{"formula": "TaNbO5", "sg": "Pmm2, orthorhombic", "xc": "HSE06@PBE", "calculated electronic band gap [eV]": 3.94}
{"formula": "ordered Sn0.25Si0.75O2", "sg": "C2/m, monoclinic", "case": "at a pressure of 3 GPa", "xc": "HSE06", "calculated electronic band gap [eV]": 5.46}
{"formula": "Ga3PAs2", "sg": "P3m1, trigonal", "case": "P3m1 ordered phase, 33% dissimilar pairs", "xc": "HSE06@PBE", "calculated electronic band gap [eV]": 1.45}
{"formula": "yttrium fluoride", "sg": "Pm-3m, cubic", "case": "starting from the Pm-3m structure", "xc": "HSE06", "calculated electronic band gap [eV]": 9.27}